Calculated properties

formula, space group, method, remark, energy of mixing from AuMg3Zn2 and CuMg3Zn2 in the Amm2 structure [meV/atom]
CuAuMg6Zn4, Imm2, HSE06, doubtful: the cell and its end members may not have kept one structure, 3.728